| Compound | Case | Theory | Ge 4p component of the MO hosting the attached electron after geometry relaxation of the anion [%] | N 2p component of the MO hosting the attached electron after geometry relaxation of the anion [%] | r.m.s. radius of the attached electron's orbital in the geometry-optimised anion [Å] |
|---|---|---|---|---|---|
| gaseous Ge(hmds)2 | name: bis(bis(trimethylsilyl)amido)germanium | ωB97M-V//ωB97X-D3(BJ) | 86 | 6 | 2.0 |